hybrid DFT (HSE06) gives Nb4VSe8 (P63/mmc) (at 4 GPa) a net magnetic moment of 0.15 μB per atom.
In experiments on LaTiO3 (phase not stated), the saturation moment per atom is 0.0014 μB (polycrystal, 4.2 K, weak ferromagnet, approximate value). DFT-PBE predicts that LaTiO3 (lanthanum titanium oxide) (P-3m1) has a net magnetic moment of 0.20 μB per atom.
LDA (VWN) predicts that the Ru-Co-Ni compound Ru2Co2Ni (R3m) has a net magnetic moment of 0.67 μB per atom.
DFT (r2SCAN) predicts that SrCo2V2O8 (R-3) has a net magnetic moment of 0.00 μB per atom.
DFT-PBEsol gives FeSb2 (iron antimonide) (Pnnm) a net magnetic moment of 0.35 μB per atom.
DFT (r2SCAN) gives Pb2CoZnO4 (lead cobalt zinc oxide) (P4/mmm) a net magnetic moment of 0.31 μB per atom.
DFT (r2SCAN) predicts that V3Cu3O8 (vanadium copper oxide) (R-3m) has a net magnetic moment of 0.14 μB per atom.
DFT-PBE predicts that a sheet of VS2 (+1.5% uniaxial strain along a shortest lattice vector) has a net magnetic moment of 0.31 μB per atom.
DFT-PBE predicts that MnPdCo2 (P4mm) has a net magnetic moment of 1.75 μB per atom.
PBE+U gives Ba4La2Co6O13 (barium lanthanum cobalt oxide) (Fmmm) a net magnetic moment of 0.00 μB per atom.
DFT-PBE predicts that the Mn-Cd-Ga compound Mn2Cd3Ga7 (C2/m) has a net magnetic moment of 0.00 μB per atom.
DFT (LDA) gives MnS (manganese sulfide) (P6_3/mmc) (at 15 GPa) a net magnetic moment of 0.00 μB per atom.
PW91 predicts that hexagonal perovskite RbNiCl3 has a net magnetic moment of 0.40 μB per atom.
hybrid DFT (HSE06) gives a sheet of CrGaS2Cl2 a net magnetic moment of 0.50 μB per atom.
DFT-PBE gives Mn3Ni6InGa2 (P-3m1) a net magnetic moment of 1.02 μB per atom.
When Ni (bcc, Im-3m) is measured, the saturation moment per atom is 0.52 μB (film, grown on GaAs(100), thickness up to 3.5 nm). RPBE gives body-centered cubic Ni a net magnetic moment of 0.56 μB per atom.
DFT-PBE gives Ti4Cr4CN7 (Amm2) (remark: doubtful) a net magnetic moment of 0.58 μB per atom.
LAK predicts that Fe4C (Pm-3m) (on the lattice of V4C) has a net magnetic moment of 2.41 μB per atom.
DFT-PBE predicts that Mn6AuAlC2 (manganese gold aluminum carbide) (P4/mmm) (on the lattice of Mn6CuAlC2) has a net magnetic moment of 1.02 μB per atom.
DFT-PBE predicts that the Mn-Ag compound MnAg (Pm-3m) (on the lattice of CdAg) has a net magnetic moment of 2.12 μB per atom.
DFT-PBEsol gives H2InFeO4 (Pm) a net magnetic moment of 0.00 μB per atom.
DFT-PBE gives CrMoO6 (chromium molybdenum oxide) (P4/mmm) (at 5 GPa) a net magnetic moment of 0.04 μB per atom.
PBE+U gives TiVO4 (Cmmm) (-2.4% biaxial strain in the (100) plane) a net magnetic moment of 0.17 μB per atom.
DFT-PBE gives Cu3Co2Ni (P-3m1) a net magnetic moment of 0.57 μB per atom.